First-principles data

Calculations on threefold-coordinated Si with back bonds to one Ge, one O and one Si near the interface of HfO2/SiO2 on Si-strained Si0.5Ge0.5(001) (0.4 Å into the Si0.5Ge0.5 from interface 4, the lower (001) face of Si0.5Ge0.5 against SiO2, total charge 0, reaction: among the atoms of Si• + HF, a step that breaks Hf-F and forms Si-F) with r2SCAN+rVV10 (remark: one path at one site in one model; the reactants have a lower arrangement; not checked against measurements) yield an initial-state energy on the reaction path, measured from the bare neutral dangling bond and isolated HF of -2.15 eV.
With LC-ωPBE, we obtain for an In dangling bond (backed by two As and one O) near the interface of HfO2 on In-terminated InAs(001) (0.3 Å into the InAs from interface 1, the upper cation-terminated (001) face of InAs against HfO2, total charge 0, reaction: among the atoms of In• + HF, a step that breaks As-In and F-H and forms As-H) (remark: one path at one site in one model; the start was held apart, and is no minimum; the path dips below its start; not checked against measurements) an initial-state energy on the reaction path, measured from the bare neutral dangling bond and isolated HF of -0.04 eV.